DFT results

N diffusion along the coincidence interface of Ir(111) with N-terminated wurtzite AlN(000-1), domain-matched at 4:3 surface unit cells, 30° twist, AlN carrying strains of 1% and 1%
functional: r2SCAN
remark: this method missed its lab check; an idealized interface
relative energy of substitutional N, referenced to the most stable N state there: 1.42 eV
energy penalty for interstitial occupancy by N relative to its most stable state there: 0.00 eV